Simulation summary

crystal  space group  case  theory  remark  result
La$_{2}$Mg$_{6}$Ge$_{3}$  P$\bar{6}$2m  -  TM  -  density of states within about 0.4 eV of the Fermi level 0.231 states/eV per atom
brownmillerite Al$_{2}$Ca$_{2}$O$_{5}$  -  Y at the Ca position (Y$_{\mathrm{Ca}}$), 1 in 8  DFT-LDA  doubtful: the run may have ended in a false, metastable or unconverged electronic or spin state  net spin moment of the cell 0.000 μB; largest spin moment on one atom 0.000 μB
Co$_{6}$ZrGe$_{6}$  Immm  As at the Ge position (As$_{\mathrm{Ge}}$) (site 3 of 3), 1 in 12  DFT (PBEsol)  -  density of states within about 0.4 eV of the Fermi level 0.710 states/eV per atom
InGaAlSb3  P3m1  -  r²SCAN0  -  computed widest gap near the Fermi level 1.473 eV; computed gap between filled and empty levels 1.473 eV
ordered V$_{2}$Hf$_{0.5}$Ti$_{0.5}$O$_{5}$  Amm2  neutral vacant O site (Va$_{\mathrm{O}}$) (next to 1 Hf and 2 V), 48-atom cell  B1WC  -  net spin moment of the cell 24 μB; largest spin moment on one atom 1.857 μB
ordered CdSnP$_{0.5}$As$_{1.5}$  C2  Tl at the Cd position (Tl$_{\mathrm{Cd}}$), 1 in 8  r2SCAN meta-GGA  -  lattice constant a 13.37 Å; lattice constant b 6.136 Å; lattice constant c 6.110 Å; mean distance from the doped site to its 4 nearest neighbours 2.723 Å; change in volume per atom 1.526 %
GaTi$_{2}$  Cmcm  Hf at the Ti position (Hf$_{\mathrm{Ti}}$) (next to 6 Ga and 6 Ti), 12.5% Hf  DFT (PBEsol)  -  density of states within about 0.4 eV of the Fermi level 0.992 states/eV per atom
AlTi$_{3}$C  R$\bar{3}$m  Br at the C position (Br$_{\mathrm{C}}$), 1 in 7  BEEF-vdW  doubtful: it includes the strain energy of another functional's geometry  substitution energy 5.07 eV
CuPd$_{4}$Sr$_{2}$Ge$_{3}$  P$\bar{4}$m2  neutral antisite Ge on the Pd sublattice (Ge$_{\mathrm{Pd}}$) (site 3 of 3), 30-atom cell  r2SCAN meta-GGA  -  density of states within about 0.4 eV of the Fermi level 0.466 states/eV per atom
Al$_{6}$NbTi  P4/mmm  -  HSE06 hybrid DFT  -  density of states within about 0.4 eV of the Fermi level 0.440 states/eV per atom
ordered YNi$_{2}$Ge$_{1.5}$Si$_{0.5}$  P$\bar{4}$m2  neutral antisite Ge on the Ni sublattice (Ge$_{\mathrm{Ni}}$) (site 1 of 3), 30-atom cell  DFT (PBEsol)  -  density of states within about 0.4 eV of the Fermi level 0.443 states/eV per atom
ordered YIn$_{0.2}$Al$_{0.8}$(110) surface  P4/mmm  5.1 Å film  r2SCAN meta-GGA  -  work function 3.11 eV
GaVO4  Cmcm  (110) surface, 13.8 Å film  r²SCAN+rVV10  -  surface energy 2.41 J/m²
MoRu4Al3  I4/mmm  (100) surface, 8.5 Å film  HSE06 hybrid DFT  -  computed band gap 0.00 eV
BaCaZnAs2  Cmc21  (110) surface, 16.7 Å film  DFT (PBEsol)  -  ionization potential 2.87 eV
ordered In$_{0.75}$Al$_{0.25}$As$_{0.5}$Sb$_{0.5}$  Cm  Se at the Sb position (Se$_{\mathrm{Sb}}$) (site 1 of 4), 1 in 8  r²SCAN+D3(BJ)-ATM  doubtful: it includes the strain energy of another functional's geometry  substitution energy -0.35 eV
CuPt$_{7}$  Fm$\bar{3}$m  -  optB86b-vdW  -  density of states within about 0.4 eV of the Fermi level 1.192 states/eV per atom
Sr2CaPt8Pd  C2/m  neutral Pt vacancy (6-fold site), 36-atom cell  vdW-DF2  -  density of states within about 0.4 eV of the Fermi level 0.590 states/eV per atom
CuMgP(001) surface  P4/nmm  18.3 Å film  DFT (PBEsol)  -  electron affinity 2.76 eV
Mg2CdZnO4  I-42m  Cu substituting for Cd, 1 in 8  PBEsol+SOC  -  net spin moment of the cell 0.968 μB; largest spin moment on one atom 0.547 μB; largest orbital moment on one atom, in size 0.460 μB
Al$_{2}$Co$_{4}$ScZr  P4/mmm  -  MACE-MPA-0 (machine-learned potential)  -  shear modulus (Hill average) 65.52 GPa; Young's modulus (Hill average) 172.1 GPa; highest zone-centre vibration of the computed cell 307.0 cm⁻¹; energy of mixing from ZrCo2Al and ScCo2Al in the Pm-3m structure 9.370 meV/atom; Poisson's ratio (Hill average) 0.313; longitudinal speed of sound in a polycrystal 6.109 km/s
CsClF$_{2}$  C2/m  -  PBEsol+D3  doubtful  hole mass (harmonic mean over directions) 6.162 m_e
In$_{3}$PtIr$_{2}$Mg$_{3}$  P$\bar{6}$2m  neutral antisite Pt on the Ir sublattice (Pt$_{\mathrm{Ir}}$), 27-atom cell, from the pure elements  DFT (PBEsol)  -  defect formation energy -0.88 eV
GeSi$_{2}$(101) surface  I4$_{1}$/amd  15.2 Å film, hydrogen-capped  DFT (PBEsol)  -  computed smallest direct gap 0.782 eV